First-principles data

| Formula | Symmetry | Case | Method | Remark | Result |
|---|---|---|---|---|---|
| intermetallic Pt2Al3 | P-3m1 | isolated [0001] wire in vacuum, 1.25 nm in diameter,, 40 atoms per repeat, as Al24Pt16 | r²SCAN | - | g(E_F), electronic density of states per atom at the Fermi level 0.371 states/(eV atom) |
| Ag | Fm-3m | freestanding (111) thin film (t = 1.19 nm), 5 atomic layers, with 6.9 F atoms/nm² adsorbed in an ordered layer on the top face | PBEsol on rescaled r²SCAN geometries | - | Fermi-level DOS normalized per conductor atom 0.302 states/(eV atom) |
| palladium silicide (PdSi) | Pnma | isolated [001] wire in vacuum, 0.61 nm in diameter,, 12 atoms per repeat, as Pd6Si6 | RPBE on rescaled r²SCAN geometries | - | g(E_F), electronic density of states per atom at the Fermi level 0.655 states/(eV atom) |
| non-crystalline Ti48Al12C40 | - | melt-quenched | LDA on PBEsol geometries | some light atoms bonded to each other; a learned potential made the glass | electronic DOS N(ε_F) per atom 0.53 states/(eV atom) |
| HfSi2 | Cmcm | free-standing 2.43 nm thick (010) film, 16 atomic layers, both faces Si-terminated and cut 2.10 Å above the next Hf layer | RPBE on rescaled r²SCAN geometries | - | g(E_F), electronic density of states per atom at the Fermi level 0.297 states/(eV atom) |
| Mo | Im-3m | Ag randomly substituted for Mo, 12.0 per 100 lattice sites | GGA-PBEsol | - | g(E_F), electronic density of states per atom at the Fermi level 0.67 states/(eV atom) |
| Ir | Fm-3m | Ti randomly substituted for Ir, 5.8 per 100 lattice sites | r²SCAN on PBEsol geometries | - | g(E_F), electronic density of states per atom at the Fermi level 0.81 states/(eV atom) |
| non-crystalline Ti45C30N25 | - | melt-quenched | LDA on PBEsol geometries | some light atoms bonded to each other; a learned potential made the glass | electronic DOS N(ε_F) per atom 0.38 states/(eV atom) |
| PtAl2 | Fm-3m | free-standing 1.25 nm thick (110) film, 6 atomic layers | PBEsol on rescaled r²SCAN geometries | - | g(E_F), electronic density of states per atom at the Fermi level 0.442 states/(eV atom) |
| TiSi2 | Fddd | randomly placed V atoms on Ti sites, 2.9 per 100 lattice sites, or 9% of the Ti sites | GGA-PBEsol | - | g(E_F), electronic density of states per atom at the Fermi level 0.36 states/(eV atom) |
| tantalum nitride (Ta2N) | P-3m1 | Cu randomly substituted for Ta, 12.1 per 100 lattice sites, or 18% of the Ta sites | r²SCAN on PBEsol geometries | - | g(E_F), electronic density of states per atom at the Fermi level 0.35 states/(eV atom) |
| RhAl | Pm-3m | randomly placed Mg atoms on Al sites, 25.0 per 100 lattice sites, or 50% of the Al sites | GGA-PBEsol | - | g(E_F), electronic density of states per atom at the Fermi level 0.29 states/(eV atom) |
| non-crystalline Ta60C15N25 | - | melt-quenched | LDA on PBEsol geometries | a learned potential made the glass | electronic DOS N(ε_F) per atom 0.41 states/(eV atom) |
| intermetallic CuAl2 | I4/mcm | Ar randomly substituted for Al, 2.9 per 100 lattice sites, or 4% of the Al sites | GGA-PBEsol | many defects may have changed form on relaxing | g(E_F), electronic density of states per atom at the Fermi level 0.33 states/(eV atom) |
| niobium arsenide (NbAs) | I41md | freestanding (001) thin film (t = 2.95 nm), 20 atomic layers, unlike faces with the top one Nb-terminated, with 8.3 N atoms/nm² adsorbed in an ordered layer on the top face | PBEsol + non-self-consistent spin-orbit coupling on rescaled r²SCAN geometries | - | Fermi-level DOS normalized per conductor atom 0.244 states/(eV atom) |
| intermetallic Zr3Al | Pm-3m | Al randomly substituted for Zr, 5.8 per 100 lattice sites, or 8% of the Zr sites | r²SCAN on PBEsol geometries | - | g(E_F), electronic density of states per atom at the Fermi level 0.72 states/(eV atom) |